DFT results

Q: What does DFT-r2SCAN give for an O atom (bonded to 2 In and 2 Ga; 3.83 Å from the defect) at an O vacancy (charge 0; the missing O was bonded to 1 In and 2 Ga; nearest metals Ga at 2.0 Å, In at 2.0 Å, Ga at 2.7 Å, Ga at 3.2 Å and In at 3.5 Å) in indium gallium oxide (amorphous, 3 In per 1 Ga) (remark: such values missed their lab check; a learned potential made the glass)?
A: The ¹⁷O quadrupole coupling constant (C_Q) is -1.92 MHz and the ηQ is 0.23.